First-principles data

[LDA] K3OBr (space group No. 127), (1 0 0) face, 7.3 Å thick film: E_vac − E_VBM = 2.62 eV
[HSE06] SnGe5Si8 (space group No. 44): theoretical widest DOS gap near the Fermi level EF = 0.640 eV, theoretical electronic gap between occupied and empty levels = 0.640 eV
[GGA-PBEsol] LiCl2 (space group No. 2), (1 0 0) face, 10.5 Å thick film: E_vac − E_VBM = 7.04 eV
[r²SCAN] Sc5SiSe4, (100) film, about 9 Å thick ({310} on the underlying cubic axes): DOS near EF (about ±0.2 eV) = 0.489 states/eV per atom
[SevenNet-l3i5 (machine-learned potential)] AuAg6In2 (space group C2/m), neutral In vacancy, 36-atom cell, from the pure elements: energy of formation = 0.98 eV
[GGA-PBEsol] PtMnBaO6 (space group No. 149), neutral vacant Ba site, supercell of 54 atoms (remark: doubtful: the moment doesn't fit the electron count, so bands are partly filled on this k-mesh): total magnetization of the cell = 4.746 μ_B, largest atomic spin magnetic moment = 1.448 μ_B
[r²SCAN] indium antimonide-IV (space group No. 63), Ca substituting for In (site 2 of 2), 8.33% Ca substitution (remark: doubtful: it relaxed to a cell whose proportions differ from the given one's by over 8%): DOS near EF (about ±0.4 eV) = 0.371 states/eV per atom
[GGA-PBEsol] Cd2Mg2Se3Te (space group No. 160), (11-20) face, 6.5 Å thick film: EA = 3.74 eV
[r²SCAN] W2AlGe3 (space group Amm2): formation energy = 0.03 eV per atom
[HSE06] SnInMg2Sr (space group No. 107) (remark: doubtful: it includes the strain energy of another functional's geometry): formation energy = -0.44 eV per atom
[GGA-PBEsol] Cu2Ag2EuSrGe4 (space group No. 21): average distance between Eu and its 16 nearest neighbours = 3.314 Å
[PET-OMat-S (machine-learned potential)] Zn2AgMgSe4 (space group No. 121), neutral Ag-on-Mg antisite defect, 32-atom supercell, referenced to the pure elements: energy of formation = 2.38 eV
[GGA-PBEsol] Pd8ON15 (space group No. 148), closely spaced impurity pair (remark: doubtful): defect–defect interaction energy (negative if attractive) = 0.137 eV
[r²SCAN] NiMgO2 (space group No. 47), Cl substituting for O (next to 4 Mg and 2 Ni), 1 in every 24 substituted (remark: doubtful): total magnetization of the cell = 0.000 μ_B, largest atomic spin magnetic moment = 1.567 μ_B
[vdW-DF-C09] NiCo3 (space group No. 166), (11-20) face, 7.3 Å thick film: total magnetic moment per atom = 1.44 μ_B/atom
[rev-vdW-DF2] gamma-germanium selenide, Au substituting for Ge (site 1 of 2), 1 in every 16 substituted: substitution energy E_sub = 0.71 eV